Computed values

Calculations on a (110) slab of KCuH2 (space group C2/m, monoclinic) (thickness t = 12.5 Å) with PBEsol+D3(BJ) yield a CBM depth below vacuum of 1.7 eV.
With PBEsol, we obtain for a (010) slab of FeSeS (space group P2_1/c, monoclinic) (thickness t = 11.0 Å) a CBM depth below vacuum of 4.9 eV.